- NbCoMo4 in Cmm2, (001) plane strained biaxially by +1.6%: PBEsol N(E) within ~0.2 eV of E_F 0.758 states/eV per atom, strain energy 9.037 meV per atom, average in-plane stress (σ_xx + σ_yy)/2 (tensile > 0) 5.899 GPa
- Nb5WC3 in P3m1: HSE06 (remark: doubtful) N(E) within ~0.2 eV of E_F 0.305 states/eV per atom
- ScZr3O in Pm-3m: PBEsol N(E) within ~0.2 eV of E_F 1.030 states/eV per atom, modulus of rigidity (Hill average) 63.40 GPa, isotropic Young's modulus in the Voigt–Reuss–Hill (VRH) scheme 162.7 GPa, elastic stiffness c11 195.4 GPa, elastic stiffness c12 89.60 GPa, elastic stiffness c44 71.55 GPa
- InAl3N3As in R3m, (0001) plane strained biaxially by +1.5%: optB86b-vdW N(E) within ~0.2 eV of E_F 0.109 states/eV per atom
- GdNi4Sn in Cmmm: r²SCAN N(E) within ~0.2 eV of E_F 0.731 states/eV per atom, spin polarization around the Fermi energy 4.61 %, maximum site-projected spin moment 7.035 μB
- HfTi3Zr4N2 in Fmmm: r²SCAN N(E) within ~0.2 eV of E_F 0.867 states/eV per atom
- MgLaNi2P2 in P-3m1: MS0 N(E) within ~0.2 eV of E_F 0.433 states/eV per atom
- AuZn5 in P-62m, (0001) plane strained biaxially by -0.5%: PBEsol N(E) within ~0.2 eV of E_F 0.184 states/eV per atom, strain energy 0.536 meV per atom, average in-plane stress (σ_xx + σ_yy)/2 (tensile > 0) -0.993 GPa
- Sr2Zn3Al4Si in P-4m2: LDA (VWN) N(E) within ~0.2 eV of E_F 0.304 states/eV per atom
- TiTe2 in P63mc: v2-sregTM N(E) within ~0.2 eV of E_F 0.472 states/eV per atom
- SnZnSe2 in P63mc, lattice fixed to that of SnZnS2: LDA N(E) within ~0.2 eV of E_F 0.080 states/eV per atom
- Sr2Zn4AlInSi2 in C2: r²SCAN N(E) within ~0.2 eV of E_F 0.211 states/eV per atom